DFT (PBEsol) predicts that a 2D slab of tantalum disulfide (strained +1.5% along both in-plane axes) (remark: without LO-TO splitting) has an ω_max(Γ) of 389 cm-1.
MACE-MPA-0 (machine-learned potential) gives Ge3Sb2Se3Te3 [#12] (remark: without LO-TO splitting) an ω_max(Γ) of 148 cm-1.